Computed values

At the Boltzmann equation in PET-MAD, on a structure that the potential relaxed and DFT didn't level, Li3O2 (P31) (temperature: 300) shows a mean width of the phonons, as a share of their frequency, at 300 K by the Boltzmann equation in a learned potential of 8.5 %.
At the Boltzmann equation in PET-MAD, on a structure that the potential relaxed and DFT didn't level, Cs3Na2TaO5 (C2/c) (temperature: 300) shows a mean width of the phonons, as a share of their frequency, at 300 K by the Boltzmann equation in a learned potential of 8.1 %.
According to Boltzmann equation in PET-OMat, on a structure that the potential relaxed and DFT didn't, SmMg4CuAs4 (P63mc) (temperature: 300) has a mean width of the phonons, as a share of their frequency, at 300 K by the Boltzmann equation in a learned potential of 8.1 %.
According to Boltzmann equation in PET-MAD, on a structure that the potential relaxed and DFT didn't, LuOCl (Pmmn) (temperature: 300) has a mean width of the phonons, as a share of their frequency, at 300 K by the Boltzmann equation in a learned potential of 15.9 %.
According to Boltzmann equation in PET-MAD, on a structure that the potential relaxed and DFT didn't, Ag2BaS2 (I41/amd) (temperature: 300) has a mean width of the phonons, as a share of their frequency, at 300 K by the Boltzmann equation in a learned potential of 11.3 %.
At the Boltzmann equation in PET-MAD, on a structure that the potential relaxed and DFT didn't level, Fr2HfF6 (Fm-3m) (temperature: 300) shows a mean width of the phonons, as a share of their frequency, at 300 K by the Boltzmann equation in a learned potential of 40.7 %.
According to Boltzmann equation in PET-MAD, on a structure that the potential relaxed and DFT didn't, K2Ag3InS4 (Pmc21) (temperature: 300) has a mean width of the phonons, as a share of their frequency, at 300 K by the Boltzmann equation in a learned potential of 11.4 %.
According to Boltzmann equation in PET-MAD, on a structure that the potential relaxed and DFT didn't, Li6BeTiN4 (I-4) (temperature: 300) has a mean width of the phonons, as a share of their frequency, at 300 K by the Boltzmann equation in a learned potential of 10.6 %.
At the Boltzmann equation in PET-MAD, on a structure that the potential relaxed and DFT didn't level, LiMg8Ag7Sb8 (I-4m2) (temperature: 300) shows a mean width of the phonons, as a share of their frequency, at 300 K by the Boltzmann equation in a learned potential of 8.6 %.
According to Boltzmann equation in PET-MAD, on a structure that the potential relaxed and DFT didn't, AgSrLaCl6 (P3) (temperature: 300) has a mean width of the phonons, as a share of their frequency, at 300 K by the Boltzmann equation in a learned potential of 10.3 %.
According to Boltzmann equation in PET-MAD, on a structure that the potential relaxed and DFT didn't, CsNa2TaO4 (P63cm) (temperature: 300) has a mean width of the phonons, as a share of their frequency, at 300 K by the Boltzmann equation in a learned potential of 20.7 %.
According to Boltzmann equation in PET-MAD, on a structure that the potential relaxed and DFT didn't, LiRhO2 (Fd-3m) (temperature: 300) has a mean width of the phonons, as a share of their frequency, at 300 K by the Boltzmann equation in a learned potential of 11.3 %.
According to Boltzmann equation in PET-MAD, on a structure that the potential relaxed and DFT didn't, CsZn3PI4 (P3m1) (temperature: 300) has a mean width of the phonons, as a share of their frequency, at 300 K by the Boltzmann equation in a learned potential of 11.5 %.
According to Boltzmann equation in PET-MAD, on a structure that the potential relaxed and DFT didn't, LiNb(BO3)2 (R-3) (temperature: 300, grain: 20) has a mean width of the phonons, as a share of their frequency, at 300 K by the Boltzmann equation in a learned potential of 17.9 %.